Calculated properties

FeSeS (P2<sub>1</sub>3) by r²SCAN -> conduction-band effective mass 0.42 m0
Li<sub>2</sub>SrSe<sub>2</sub> (P-3m1) by r²SCAN -> conduction-band effective mass 0.63 m0